First-principles data

We ran r2SCAN+rVV10 on the reaction Si-N + NH3 → Si-NH2 + H-N of one molecule with one Si-N bond in hydrogenated amorphous silicon carbonitride (SiCN:H) with 39% H (modelled as Si36N22C28H54) (at one 1.72 Å bond picked as typical, with the attacked Si bonded to 3 N and 1 C, and the leaving N to 1 H and 2 Si at angles of 118° and 128° to the bond) (remark: not checked against measurements; the glass is a bond-switching model) and found that its energy of the molecule beside the bond before it reacts (relative to the free gas and the empty glass) is 0.30 eV.